First-principles data

## the gas-phase dissociative electron attachment e⁻ + RuH2(PF3)2 → RuH(PF3)2⁻ + H
r2SCAN-D4//ωB97X-D3(BJ) results
remark: not checked against measurements
thermochemical threshold Eth(0 K): 0.69 eV

## gas-phase dissociative ionization e⁻ + SnF4(NCMe) → SnF4 + MeCN⁺ + 2 e⁻, NCMe: acetonitrile
PBE0-D3(BJ)//ωB97X-D3(BJ) results
remark: not checked against measurements
thermochemical threshold Eth(0 K): 12.54 eV

## the gas-phase dissociative electron attachment e⁻ + RuF3(NH2) → RuF3 + NH2⁻
ωB97M-V//ωB97X-D3(BJ) results
remark: not checked against measurements; a ground state's spin is unsure
thermochemical threshold Eth(0 K): 1.61 eV

## the gas-phase ion-pair formation e⁻ + WO2(OH)(OtBu) → WO2(OH)⁻ + OtBu⁺ (rearranged) + e⁻
PBE0-D3(BJ)//ωB97X-D3(BJ) results
remark: not checked against measurements
thermochemical threshold Eth(0 K): 8.62 eV

## ionizing electron–IrO(OH)₂ collision producing IrO(OH) + OH⁺ + 2e in the gas phase
CCSD(T)//ωB97X-D3(BJ) results
remark: not checked against measurements
thermochemical threshold Eth(0 K): 15.68 eV

## gas-phase EI fragmentation pathway AlH₂(SH) + e⁻ → AlH(SH) + H⁺ + 2e⁻
PBE0-D3(BJ)//ωB97X-D3(BJ) results
remark: not checked against measurements
thermochemical threshold Eth(0 K): 16.98 eV

## the gas-phase dissociative ionization e⁻ + HNEt2 → CH3CH2NHCH2 + CH3⁺ + 2 e⁻, parent molecule: diethylamine
B2GP-PLYP-D3(BJ)//ωB97X-D3(BJ) results
remark: this method's mean absolute error is over its lab check's limit
thermochemical threshold Eth(0 K): 13.13 eV

## gas-phase dissociative ionization e⁻ + GaEtCl2 → GaCl2 + C2H5⁺ + 2 e⁻
r2SCAN-D4//ωB97X-D3(BJ) results
remark: not checked against measurements
thermochemical threshold Eth(0 K): 11.05 eV

## the gas-phase dissociative electron attachment e⁻ + SnCl3I → SnCl3⁻ + I
B2GP-PLYP-D3(BJ)//ωB97X-D3(BJ) results
remark: not checked against measurements
thermochemical threshold Eth(0 K): -1.68 eV

## electron-induced heterolytic cleavage ScO(OH) → Sc(OH)⁺ + O⁻ in the gas phase
CCSD(T)//ωB97X-D3(BJ) results
remark: not checked against measurements
thermochemical threshold Eth(0 K): 11.72 eV

## electron-induced heterolytic cleavage MoI₄ → MoI₃⁺ + I⁻ in the gas phase
PBE0-D3(BJ)//ωB97X-D3(BJ) results
remark: not checked against measurements
thermochemical threshold Eth(0 K): 7.59 eV

## gas-phase dissociative ionization e⁻ + ZrMe2 → ZrMe + CH3⁺ + 2 e⁻
PBE0-D3(BJ)//ωB97X-D3(BJ) results
remark: not checked against measurements; a ground state's spin is unsure
thermochemical threshold Eth(0 K): 13.06 eV